Simulation summary

According to r²SCAN-D4//ωB97X-D3(BJ), the reactant complex of the gas-phase ligand exchange In(CH3)3 + Si(CH3)3(N(CH3)2) → In(N(CH3)2)(CH3)2 + Si(CH3)4 (2S+1 = 1) (remark: not checked against measurements) has an enthalpy at 298 K relative to the separated reactants of -65.9 kJ/mol.
According to r²SCAN + transition-state theory with a kT/h prefactor, the arsenic dangling bond with two Ga back-bond neighbors near the interface between Al2O3 and As-terminated GaAs(001) (0.7 Å into the GaAs from interface 1, the upper As-terminated (001) face of GaAs against Al2O3, total charge 0, reaction: among the atoms of As-H + H2O, a step that breaks As-H and O-H and forms As-As, Al-O and H-H) (remark: one path at one site in one model; a more direct path may be much lower; not checked against measurements) has a log10 of the zero-point-corrected forward rate per second (at 125 °C) of 10.6, a log10 of the zero-point-corrected forward rate per second (at 400 °C) of 11.8, a log10 of the zero-point-corrected reverse rate per second (at 125 °C) of 0.5 and a log10 of the zero-point-corrected reverse rate per second (at 400 °C) of 5.8.
At the binary-encounter-Bethe (BEB) theory on G0W0 levels//ωB97X-D3(BJ) level, gaseous Te(SiMe3)2 (name: bis(trimethylsilyl)tellurium) (remark: this method missed its lab check) shows a peak total electron-impact ionization cross section of 32.9 Å².
According to r²SCAN+rVV10//rev-vdW-DF2, deposition of solid W from gaseous WO2Cl2 and HCOOH by WO2Cl2 + 3 HCOOH → W + 3 CO2 + 2 HCl + 2 H2O, with all other species gaseous (remark: this method missed its lab check, putting depositions too far uphill) has an electronic reaction energy of 0.77 eV, a reaction free energy with each gas at 1 bar (200 °C) of -1.15 eV, a reaction free energy with each gas at 1 bar (300 °C) of -1.51 eV and a reaction free energy with each gas at 1 bar (400 °C) of -1.87 eV.
At the r²SCAN with semicore states level, an In atom (bonded to 5 O at 2.07 to 2.17 Å) in amorphous In-Ga-Zn oxide (In:Ga:Zn = 1:4:1) (defect-free, quenched sample 5) (remark: such values missed their lab check, which had only other elements; a learned potential made the glass) shows a quadrupole coupling C_Q of ¹¹⁵In of -218 MHz.
According to harmonic transition-state theory on optB88-vdW//rev-vdW-DF2, (CH3)2NNH2* → CH3N(CH2)NH2* + H* on Ir(111) already carrying 2.9 × 10¹⁴ PF3/cm² (slab cell with a surface area of 1.03 nm²) (remark: the same calculation in rev-vdW-DF2 missed its lab check on clean surfaces' barriers; may be too fast, as any rise to the separated fragments isn't counted) has a log10 of the forward rate constant in s⁻¹ (200 °C) of 2.8, a log10 of the forward rate constant in s⁻¹ (300 °C) of 4.5 and a log10 of the forward rate constant in s⁻¹ (400 °C) of 5.8.
According to ωB97M-V//ωB97X-D3(BJ), the gas-phase protolysis InH2F + H2 → InH3 + HF has a Eckart tunneling factor at the highest transition state (100 °C) of 1.9, a Eckart tunneling factor at the highest transition state (200 °C) of 1.5, a Eckart tunneling factor at the highest transition state (300 °C) of 1.3 and a Eckart tunneling factor at the highest transition state (400 °C) of 1.2.
According to LAK on r²SCAN geometries, an H atom (neighbours Zn at 1.72 Å (which has 3 O), Zn at 1.73 Å (3 O); nearest O at 2.54 and 2.77 Å) at an O vacancy holding one H (charge 0; as H on metal; the missing O was bonded to 1 In, 1 Ga and 2 Zn; nearest metals Ga at 1.8 Å, Zn at 1.9 Å, Zn at 2.2 Å, In at 2.4 Å and Zn at 3.4 Å) in a-InGaZnO4 (cooling rate 270 K/ps) (remark: not checked against measurements; a learned potential made the glass; it may ionize in a larger cell; this form is never the stable one in HSE06) has an isotropic ¹H hyperfine coupling of 103 MHz, a principal ¹H hyperfine value (smallest in size) of 99.0 MHz, a principal ¹H hyperfine value (middle in size) of 101 MHz and a principal ¹H hyperfine value (largest in size) of 110 MHz.